Computed values

Task: estimate the RPBE + dilute-defect thermodynamics result for a niobium-on-aluminum antisite defect (NbAl) in niobium trialuminide [#139] (Al on 4d in the ideal crystal, tetragonal D0_22 polymorph) (remark: not checked against measurements).
Answer: E_f,eff (low T, stoichiometric composition) 2.16 eV